DFT results

When HfZrTiN3 (Imm2) is calculated with PET-OMat-S (machine-learned potential) (remark: without LO-TO splitting), the highest-frequency Γ mode without LO–TO splitting is 554 cm-1.

When Co2PtAl (Pmmm) is calculated with EAM (force field) (remark: without LO-TO splitting), the highest-frequency Γ mode without LO–TO splitting is 299 cm-1.

We ran PET-OMAD-S (machine-learned potential) on ScPdZnAl (F-43m) (remark: without LO-TO splitting) and found that its highest-frequency Γ mode without LO–TO splitting is 266 cm-1.

We ran SevenNet-l3i5+D3(BJ) (machine-learned potential) on CdGeCl6 (R3) (remark: without LO-TO splitting) and found that its highest-frequency Γ mode without LO–TO splitting is 303 cm-1.

When Hf2Ta3 (C2/m) is calculated with PET-OMAD-S (machine-learned potential) (remark: without LO-TO splitting), the highest-frequency Γ mode without LO–TO splitting is 136 cm-1.

We ran PET-OMat-S (machine-learned potential) on Pd2GeSi (Pmc2_1) (remark: without LO-TO splitting) and found that its highest-frequency Γ mode without LO–TO splitting is 326 cm-1.

We ran rev-vdW-DF2 on a sheet of graphite (C) (P63/mmc) (4 layers) (remark: without LO-TO splitting) and found that its highest-frequency Γ mode without LO–TO splitting is 1572 cm-1.

When Sn3SSe5 (P31m) is calculated with PET-OMat-S+D3(BJ) (machine-learned potential) (remark: without LO-TO splitting), the highest-frequency Γ mode without LO–TO splitting is 279 cm-1.

We ran MACE-MPA-0 (machine-learned potential) on FeTeS (Pmn21) (remark: doubtful: it relaxed to a cell whose proportions differ from the given one's by over 8%; without LO-TO splitting) and found that its highest-frequency Γ mode without LO–TO splitting is 278 cm-1.

When Ni3Bi4 (C2/m) is calculated with SevenNet-l3i5 (machine-learned potential) (remark: without LO-TO splitting), the highest-frequency Γ mode without LO–TO splitting is 152 cm-1.

We ran rigid-ion Morse (force field) on Li2CoTiO4 (C2/m) (remark: without LO-TO splitting) and found that its highest-frequency Γ mode without LO–TO splitting is 765 cm-1.

We ran PBE+D3(BJ) on BiSbSe3 (R3m) (remark: without LO-TO splitting) and found that its highest-frequency Γ mode without LO–TO splitting is 193 cm-1.

We ran PBE on TaSiC2 (P3m1) (remark: without LO-TO splitting) and found that its highest-frequency Γ mode without LO–TO splitting is 715 cm-1.

We ran PET-OMat-S (machine-learned potential) on TiTaSi2 (R-3m) (remark: without LO-TO splitting) and found that its highest-frequency Γ mode without LO–TO splitting is 376 cm-1.

We ran SevenNet-l3i5 (machine-learned potential) on PtPdGeSi (Pmn2_1) (remark: without LO-TO splitting) and found that its highest-frequency Γ mode without LO–TO splitting is 359 cm-1.

When Y2ScInN4 (P4mm) is calculated with PBEsol (remark: without LO-TO splitting), the highest-frequency Γ mode without LO–TO splitting is 606 cm-1.

We ran PET-OMAD-S (machine-learned potential) on AgCuZn3 (P3m1) (remark: without LO-TO splitting) and found that its highest-frequency Γ mode without LO–TO splitting is 238 cm-1.

We ran PET-OMat-S (machine-learned potential) on PbSnSTe (R3m) (remark: without LO-TO splitting) and found that its highest-frequency Γ mode without LO–TO splitting is 161 cm-1.

We ran SevenNet-0 (machine-learned potential) on Ba2PtAuAs2 (P-6m2) (remark: without LO-TO splitting) and found that its highest-frequency Γ mode without LO–TO splitting is 140 cm-1.

We ran MACE-MPA-0 (machine-learned potential) on Ba2PbAs2 (Cmc2_1) (remark: without LO-TO splitting) and found that its highest-frequency Γ mode without LO–TO splitting is 144 cm-1.

We ran PET-MAD-S 1.6 (machine-learned potential) on In4GaSb5 (Imm2) (remark: without LO-TO splitting) and found that its highest-frequency Γ mode without LO–TO splitting is 201 cm-1.

When ThMn2Ge2 (I4/mmm) is calculated with SevenNet-l3i5 (machine-learned potential) (remark: without LO-TO splitting), the highest-frequency Γ mode without LO–TO splitting is 217 cm-1.

We ran LDA on PtPdSi2 (Pmc2_1) (remark: without LO-TO splitting) and found that its highest-frequency Γ mode without LO–TO splitting is 401 cm-1.

When YSc3InN5 (I4mm) is calculated with PBEsol (remark: without LO-TO splitting), the highest-frequency Γ mode without LO–TO splitting is 642 cm-1.

We ran PET-OMat-S (machine-learned potential) on CoPtCu5 (Cm) (remark: without LO-TO splitting) and found that its highest-frequency Γ mode without LO–TO splitting is 246 cm-1.

We ran PET-OMat-S (machine-learned potential) on MnFeNi2 (Pmmm) (remark: without LO-TO splitting) and found that its highest-frequency Γ mode without LO–TO splitting is 274 cm-1.

When NaBiSSe (R3m) is calculated with PBEsol (remark: without LO-TO splitting), the highest-frequency Γ mode without LO–TO splitting is 223 cm-1.

When CuZnSSe (P3m1) is calculated with PET-OMat-S (machine-learned potential) (remark: without LO-TO splitting), the highest-frequency Γ mode without LO–TO splitting is 284 cm-1.

When GaAl2AsSb2 (Imm2) is calculated with PET-MAD-S 1.6 (machine-learned potential) (remark: without LO-TO splitting), the highest-frequency Γ mode without LO–TO splitting is 342 cm-1.

When PtNi4 (C2/m) is calculated with MACE-MPA-0 (machine-learned potential) (remark: without LO-TO splitting), the highest-frequency Γ mode without LO–TO splitting is 241 cm-1.

When half-Heusler HfPtGe (F-43m) is calculated with PBEsol (remark: without LO-TO splitting), the highest-frequency Γ mode without LO–TO splitting is 183 cm-1.

We ran PET-MAD-S 1.6 (machine-learned potential) on Sc5InN6 (C2/m) (remark: without LO-TO splitting) and found that its highest-frequency Γ mode without LO–TO splitting is 628 cm-1.